Simulation summary

compound; system; method; remark; core-level C 1s binding-energy shift (relative to C bonded to 3 H and C in gaseous MeCHO) [eV]
OH-terminated amorphous HfO2 (6.7 OH nm⁻²); C atom (bonded to 3 H and C) of intact adsorbed MeCHO, coverage 0.84 per nm²; PBEsol ΔSCF on r²SCAN+rVV10 geometries; "not checked against measurements; one small patch, and a learned potential made the glass; a bond of the surface opens"; -1.93